Calculations on monoclinic Li3Ga5N6 (#8) with HSE06 yield a mean atomic volume of 10.5 A^3/atom.

With r2SCAN, we obtain for trigonal Mg5Sn2Se3I8 (#164) a clamped-ion permittivity ε_∞ computed with the r2SCAN functional of 6.22.

Calculations on tetragonal RbInO2 (#122) with r2SCAN+rVV10 yield a calculated E_gap of 2.21 eV.

Calculations on the (010) surface of La2ScAlO6 (P21/c) with r2SCAN yield an E_surf of 1.37 J/m^2.

Calculations on a tetragonal Pt2CuAl(213) slab (#139) with r2SCAN+rVV10 yield a work function of 4.92 eV.

With a learned potential, on slabs that it relaxed and DFT didn't, we obtain for WC-type MoN (#187) (face: (0 0 1)) a ⟨γ⟩_Wulff (MLIP-relaxed slabs, not DFT-relaxed) of 2.42 J/m^2, an area fraction of the dominant facet family in the Wulff shape (MLIP-relaxed slabs, no DFT relaxation) of 32 %, a Wulff shape flatness (MLIP-relaxed slabs, no DFT relaxation) of 1.02, an equilibrium morphology elongation (slabs optimised with an ML potential, not with DFT) of 1, a Wulff shape sphericity (MLIP-relaxed slabs, no DFT relaxation) of 0.97 and a Wulff area fraction of {001} from slabs relaxed with a machine-learned potential and not with DFT of 6 %.

Measurements on Mg2SiO4 (Fd-3m) find a density of 3548 kg/m³ (ringwoodite (γ spinel), 290 K, high-pressure phase, value at zero pressure). Calculations on γ-Mg2SiO4 with r2SCAN yield a mass per unit volume of 3.57 g cm⁻³, an energy relative to competing phases of 55 meV/atom and an atomization energy per atom of 5.80 eV per atom.

With G0W0 with spin-orbit coupling, we obtain for Ga2AlGe3As3O18 (P312) a calculated E_gap of 4.89 eV.

With HSE06, we obtain for orthorhombic Ho2MgGeO6 (#29) a mean atomic volume of 12.3 A^3/atom.

Calculations on triclinic Ba3V6O17(O2) (#1) with r2SCAN yield a mass per unit volume of 3.94 g cm⁻³, an energy relative to competing phases of 39 meV/atom and an atomization energy per atom of 5.85 eV per atom.

With HSE06, we obtain for triclinic Zn7TlInGe7As16 (#1) an energy relative to competing phases of 19 meV/atom.

With r2SCAN, we obtain for cubic Na3Pd4Ge4 (#217) a mean atomic volume of 20.2 A^3/atom.